Calculated properties

## LuTaO₄ (lutetium tantalate) (space group #13)
PBE results
mean distance from the Lu site to its 8 nearest neighbours: 2.443 Å